First-principles data

Mg3SbP (P21212) by r2SCAN+rVV10 -> ΔHf -0.62 eV per atom
AgCo2O4 (Pmmn) by r2SCAN+U -> volumetric mass density 6.16 g/cm³, formation energy ΔEcp relative to the most competing phases 96 meV per atom
CuMn(CO3)2 (P2_1/c) by r2SCAN+U -> shear modulus G 49 GPa, modulus of elasticity in tension 128 GPa
ZrTiVMn2Ni (Cm) by DFT (r2SCAN) -> net magnetization 0.31 μB per atom
Mn2Pd (Cmmm) by DFT (r2SCAN) -> volumetric mass density 8.10 g/cm³, cohesive energy (E_coh) 3.87 eV per atom, Fermi-level density of states 0.434 per eV per atom
AuInS2 (Iba2) by r2SCAN+rVV10 -> calculated direct gap Eg^dir 1.48 eV
Ni2InGaO5 (C2/m) by r2SCAN+U -> largest site-resolved magnetic moment 1.68 μ_B, spontaneous magnetization 0.00 T, energetic preference for ferromagnetism over the lowest-lying alternative ordering -64 meV per magnetic atom
VWN3 (Pmc21) by DFT (r2SCAN) -> calculated band gap 0.00 eV